First-principles data

crystal	space group	case	theory	result
CaGe2P2	R-3m	+0.8% biaxial strain in the (0001) plane	r2SCAN meta-GGA	density of states within about 0.2 eV of the Fermi level 0.061 states/eV per atom; energy relative to the unstrained cell 1.164 meV/atom; mean in-plane stress, positive in tension 1.246 GPa
Zr4Pt4SnGeSi2	Pm	+1.2% uniaxial strain along [001]	HSE06 hybrid DFT	volume 19.7 Å³ per atom
Hf2PtGe	P21/m	+1% biaxial strain in the (001) plane	r2SCAN meta-GGA	longest distance from Ge to its first shell of neighbours 3.053 Å; strain normal to the (001) plane -1.208 %
tetragonal AgPdTa	I4mm	-	rMS-RPBEl	volume 16.3 Å³ per atom
orthorhombic HgMg3Se4	Pmm2	in the unit cell of Cd3HgSe4	r2SCAN meta-GGA	mean electron effective mass 0.18 electron masses
W4AgRhAl6	P-3m1	-	MVS	density of states within about 0.4 eV of the Fermi level 0.315 states/eV per atom
cubic AlH6LiRb2	Fm-3m	-	DSH	calculated band gap 4.42 eV
monoclinic C6Cl4O2	P2_1/c	(001) plane strained biaxially by +4.5%, remaining dimensions unchanged	SCAN0	calculated band gap 3.55 eV
FeMg6Ge2	P-62m	-4.5% biaxial strain in the (11-20) plane, other dimensions held	r2SCAN meta-GGA	calculated band gap 0.00 eV
orthorhombic NbW	Cmmm	-	r2SCAN meta-GGA	formation energy -0.05 eV per atom
monoclinic Pd2Pt2Rh	C2/m	-	r2SCAN meta-GGA	density of states within about 0.2 eV of the Fermi level 1.788 states/eV per atom
triclinic Li2MgS4Si	P1	-	r2SCAN meta-GGA	median energy of the optical transitions 7.438 eV; energy relative to the I-42m order 101.4 meV/atom